Calculated properties

r²SCAN gives SrScAl4 in F-43m an atomic volume of 20.6 Å³ per atom.
r2SCAN shifted to the HSE06 gap gives Lu₂O₃ in R3̄c an E_onset (direct absorption, α = 1/μm) of 5.96 eV, a theoretical absorption edge offset above Eg of 0.06 eV, an E_onset (direct absorption, α = 10/μm) of 6.85 eV, a direct optical absorption coefficient α at λ = 589 nm of 0.00 per μm and a maximum theoretical PV efficiency for a 0.5-micrometer-thick absorber (direct absorption only) of 0.0 %.